Calculated properties

Formula	Space group	Case	Theory	Result
Mg3NBi	Pm-3m	-	r²SCAN	volume 17 Å³ per atom
diamond (C)	-	+2.4% [111] uniaxial strain, lateral dimensions fixed	LDA	strain energy 11.58 meV/atom; uniaxial normal stress (compression negative) 27.82 GPa
Sc2In2YN5 (scandium indium yttrium nitride)	No. 166	-	MN12-SX	calculated lowest direct bandgap 2.257 eV
LuNa2GaS4 (lutetium sodium gallium sulfide)	No. 82	-	DD-RSH-CAM	calculated Eg 5.3 eV